r²SCAN+SOC gives the (010) surface of Ti5Ge [Cmmm] (6.4 Å film) a γ_surf of 2.2 J m⁻². BLYP predicts that the (10-10) surface of YTaN2 [R-3m, No. 166] (3.7 Å thick) (remark: doubtful: it includes the strain energy of another functional's geometry) has a γ_surf of 1.6 J m⁻². DFT-PBEsol predicts that the (001) surface of Mg5Au6Ga [Immm] (13.9 Å film) has a γ_surf of 1.0 J m⁻². HSE03+SOC gives the (110) surface of Zr2MoAu [P4/mmm, No. 123] (7.2 Å thick) (remark: doubtful: it includes the strain energy of another functional's geometry) a γ_surf of 1.9 J m⁻². hybrid DFT (HSE06) gives the (100) surface of Cs2Rb2OAt2 [I4/mmm] (14.2 Å film) a γ_surf of 0.1 J m⁻². DFT (r2SCAN) predicts that the (100) surface of In2TeS4 [I4/m] (10.9 Å film) has a γ_surf of 0.3 J m⁻². DFT-PBEsol predicts that the (001) surface of TaNb10 [C2/m, No. 12] (14.1 Å thick) has a γ_surf of 2.6 J m⁻². DFT (r2SCAN) predicts that the (100) surface of Ni8P [I4/mmm, No. 139] (10.9 Å thick) (remark: doubtful) has a γ_surf of 2.4 J m⁻². PBEsol+D3(BJ) gives the (10-10) surface of CsKNaP [P-3m1] (13.5 Å film) (remark: doubtful: it includes the strain energy of another functional's geometry) a γ_surf of 0.6 J m⁻². DFT (LDA) gives the (010) surface of Cd4S3Se [C2/m] (7.7 Å film) (remark: doubtful: it includes the strain energy of another functional's geometry) a γ_surf of 0.7 J m⁻². PET-OMat-S (machine-learned potential) gives the (100) surface of BaIrPtGa2 [P4/nmm, No. 129] (10.9 Å thick) a γ_surf of 0.9 J m⁻². r²SCAN+SOC gives the (100) surface of SrRuPF [P4/nmm, No. 129] (4.0 Å thick) (remark: doubtful: it includes the strain energy of another functional's geometry) a γ_surf of 1.2 J m⁻².